{"formula": "ordered Hf0.75Ti0.25S2", "sg": "P2/m, monoclinic", "xc": "GLLB-SC", "remark": "doubtful", "CBM effective mass [mₑ]": 0.76}
{"formula": "Tl2CdSnTe4", "sg": "I-42m, tetragonal", "case": "+1.5% uniaxial strain parallel to [110]", "xc": "GGA-PBE", "remark": "doubtful", "CBM effective mass [mₑ]": 0.18}
{"formula": "Sc4GaN5", "sg": "R3m", "xc": "GGA-PBEsol", "remark": "doubtful", "CBM effective mass [mₑ]": 0.31}
{"formula": "Pb2SnTiO6", "sg": "Amm2, orthorhombic", "xc": "GGA-PBE", "CBM effective mass [mₑ]": 0.48}
{"formula": "SrTaSbO6", "sg": "F-43m, cubic", "xc": "GGA-PBEsol", "CBM effective mass [mₑ]": 0.37}
{"formula": "Pb2ZrTiO6", "sg": "Pmm2", "case": "+1.5% biaxial strain in the (001) plane", "xc": "r2SCAN meta-GGA", "remark": "doubtful: the cells may differ in a second way, such as a distortion that only some of them made, so their differences needn't come from the stated change", "CBM effective mass [mₑ]": 1.01}
{"formula": "WSSe", "sg": "P-6m2, hexagonal", "xc": "GGA-PBE", "remark": "doubtful", "CBM effective mass [mₑ]": 0.44}
{"formula": "CdPbSeTe", "sg": "R3m, rhombohedral", "xc": "r2SCAN meta-GGA", "CBM effective mass [mₑ]": 0.46}
{"formula": "laffittite (AgHgAsS3)", "case": "-3% biaxial strain parallel to (001)", "xc": "LAK", "CBM effective mass [mₑ]": 1.03}
{"formula": "ordered W0.5Mo0.5S2", "sg": "Pmma, orthorhombic", "xc": "GFN1-xTB (tight binding)", "remark": "doubtful: it relaxed to a cell whose proportions differ from the given one's by over 8%", "CBM effective mass [mₑ]": 1.05}
{"formula": "KAgSnF6", "sg": "F-43m", "xc": "GGA-PBEsol", "CBM effective mass [mₑ]": 0.51}
{"formula": "InGaAlP3", "sg": "Cm, monoclinic", "case": "-0.8% biaxial strain parallel to (100)", "xc": "GGA-PBEsol", "CBM effective mass [mₑ]": 0.34}